tetragonal BaPtAuGe₂ in I-4m2 by DFT (PBEsol) (remark: without LO-TO splitting) -> highest phonon wavenumber at q = 0 (without LO–TO splitting) 187 cm⁻¹
orthorhombic AgGaSe₂ in Pmn2₁ by LAK -> density of states within about 0.2 eV of the Fermi energy 0.030 states/eV per atom
orthorhombic Hg₃STe₂ in Imm2 by DFT (PBEsol) (remark: without LO-TO splitting) -> highest phonon wavenumber at q = 0 (without LO–TO splitting) 244 cm⁻¹
Heusler NbRu₂Al, uniaxial ε_[001] = +1.6%, ε_⊥ = 0 by DFT (PBEsol) (remark: without LO-TO splitting) -> highest phonon wavenumber at q = 0 (without LO–TO splitting) 301 cm⁻¹